Calculated properties

## Pb2SeTe (R-3m)
PBE results
enthalpy of formation: -0.49 eV per atom

## BaMnCu₂ (P4/mmm)
PBE results
remark: doubtful: it includes the strain energy of another functional's geometry
enthalpy of formation: 0.32 eV per atom

## ScCu₂InO₄ (P-3m1)
r2SCAN results
enthalpy of formation: -1.96 eV per atom

## VHfZrNbO₈ (I-4)
PBEsol results
remark: doubtful: it includes the strain energy of another functional's geometry
enthalpy of formation: -3.03 eV per atom

## HfMo₂N₃ (P6₃/mmc)
RPBE results
remark: doubtful: it includes the strain energy of another functional's geometry
enthalpy of formation: -0.46 eV per atom

## strontium digermanide (SrGe₂) (P-3m1)
PBE results
enthalpy of formation: -0.50 eV per atom

## RuCoPt2Si8 (P2/m)
PBE results
remark: doubtful: it includes the strain energy of another functional's geometry
enthalpy of formation: -0.41 eV per atom

## La₇Ni₃ (P6₃mc)
LDA results
remark: doubtful: it includes the strain energy of another functional's geometry
enthalpy of formation: -0.17 eV per atom